Computed values

Formula & Symmetry & System & Functional & Calculated ΔE (lowest direct gap − fundamental gap, free-standing 1L) [eV] & Single-layer E$_{vac}$ − E$_{VBM}$ (E$_{vac}$ − E$_F$ for a metal) [eV] & Vacuum level offset ΔE$_{vac}$ between the two sides of an isolated layer [eV] & Calculated band gap shift of the free-standing single layer relative to the bulk [eV] & Areal magnetization of an isolated monolayer [μB per nm²] \\
\hline
1T-tin disulfide & - & - & r²SCAN+rVV10 & 0.26 & 7.11 & 0.00 & 0.22 & 0 \\
PdTe2 & P-3m1 & - & r²SCAN+rVV10 & 0.57 & 4.73 & 0.00 & 0.24 & 0 \\
CrSeCl & Pmma & - & r²SCAN+rVV10 & 0.00 & 6.03 & 0.00 & 0.02 & 0 \\
TeI (tellurium monoiodide) & R$\bar{3}$m & - & optB86b-vdW & 0.12 & 5.97 & 0.00 & 0.52 & 0 \\
2H-lead iodide & - & - & rev-vdW-DF2 & 0.35 & 6.51 & 0.00 & 0.40 & 0 \\
Zn$_2$P$_2$Se$_6$ (zinc phosphorus triselenide) & P$\bar{3}$1m & - & rev-vdW-DF2 & 0.27 & 5.68 & 0.00 & 0.42 & 0 \\
HgPSe$_2$S & P$\bar{1}$ & - & rev-vdW-DF2 & 0.10 & 6.07 & 0.00 & 0.56 & 0 \\
ZnCl$_2$ (zinc chloride) & R$\bar{3}$m & - & r²SCAN+rVV10 & 0.06 & 8.17 & 0.00 & 0.39 & 0 \\
alpha-hafnium nitride iodide & - & orbitals: Hf I N & r²SCAN+D4 & 0.00 & 6.06 & 0.00 & 0.08 & 0 \\
Zn$_3$Se$_2$Br$_2$ & P$\bar{4}$m2 & - & r²SCAN+rVV10 & 0.00 & 6.70 & 0.00 & 0.31 & 0 \\
InOI (indium oxyiodide) & Pmmn & - & vdW-DF3-opt2 & 0.34 & 5.92 & 0.00 & 0.33 & 0 \\
TlIF & C2/m & - & rev-vdW-DF2 & 0.00 & 5.13 & 0.00 & -0.30 & 0 \\
BiCdO$_2$I & P2$_1$/m & - & r²SCAN+D4 & 0.00 & 6.04 & 0.00 & -0.18 & 0 \\